Calculated properties

We ran r²SCAN on LuAlSi2O7 (#15) (on the lattice of LuScSi2O7) and found that its mean nearest-neighbor separation is 1.726 Å and its ⟨d⟩ from the Al site to its 6 NNs is 2.107 Å.

When In2GaAl3N6 (#8) (+3% shear strain between [100] and [010]) is calculated with GGA-PBEsol, the mean nearest-neighbor separation is 1.938 Å, the minimum first-shell coordination distance d_min of Ga is 1.937 Å and the maximum distance from Ga to its first-shell neighbors is 2.019 Å.

When InScO3 (#156) (on the lattice of YScO3) is calculated with GGA-PBE, the mean nearest-neighbor separation is 2.177 Å and the ⟨d⟩ from the In site to its 7 NNs is 2.345 Å.

We ran GGA-PBEsol on a two-dimensional crystal of NaGaI4 (on the lattice of NaAlI4) and found that its mean nearest-neighbor separation is 2.822 Å, its thickness between the outermost atoms is 3.289 Å and its ⟨d⟩ from the Ga site to its 6 NNs is 2.808 Å.

We ran GGA-PBEsol on alpha-germanium telluride (+2.4% uniaxial strain along [0001], other dimensions held) and found that its mean nearest-neighbor separation is 2.827 Å, its minimum first-shell coordination distance d_min of Ge is 2.827 Å and its maximum distance from Ge to its first-shell neighbors is 3.185 Å.

We ran GGA-PBEsol on ordered InP0.5As0.5 (#115) (+1% biaxial strain in the (001) plane, other dimensions held) and found that its mean nearest-neighbor separation is 2.589 Å, its minimum first-shell coordination distance d_min of In is 2.575 Å and its maximum distance from In to its first-shell neighbors is 2.632 Å.

When α-quartz-type gallium arsenate (-2.4% uniaxial strain along [11-20], other dimensions held) is calculated with GGA-PBEsol, the mean nearest-neighbor separation is 1.728 Å, the minimum first-shell coordination distance d_min of Ga is 1.832 Å and the maximum distance from Ga to its first-shell neighbors is 1.844 Å.

When TiSi2O6 (C222) (on the lattice of GeSi2O6) is calculated with GGA-PBEsol, the mean nearest-neighbor separation is 1.616 Å and the ⟨d⟩ from the Ti site to its 4 NNs is 1.771 Å.